DFT results

According to r²SCAN, La2Ir3Ga (space group R-3m) has a density of 13.36 g/cm³, an energy above competing phases of 16 meV/atom, a cohesive energy of 6.15 eV/atom and a states at Fermi level of 0.39 per eV per atom.
At the r²SCAN level, Mg3Sc6Zr2Te14Se2 (space group R3m) shows a density of 4.85 g/cm³, an energy above competing phases of 30 meV/atom and a cohesive energy of 4.17 eV/atom.
According to r²SCAN, TaOsAlGe (space group P4/nmm) has a density of 13.04 g/cm³, an energy above competing phases of 142 meV/atom, a cohesive energy of 6.23 eV/atom and a states at Fermi level of 0.37 per eV per atom.
At the r²SCAN+U level, Li4Fe4V4O15(OH) (space group P1) shows a density of 3.74 g/cm³.